PBEsol on rescaled r²SCAN geometries predicts that a free-standing 0.98 nm diameter [100] nanowire of Rh in Fm-3m (21 atoms per repeat) (remark: functionals differ widely on its moments) has a max. site magnetic moment of 0.00 Bohr magnetons.

ωB97M-V//ωB97X-D3(BJ) predicts that the gas-phase dissociative ionization e⁻ + AlCl3(SMe2) → AlCl3 + Me2S⁺ + 2 e⁻ (remark: not checked against measurements) has an E_th (thermochemical, 0 K) of 9.82 eV.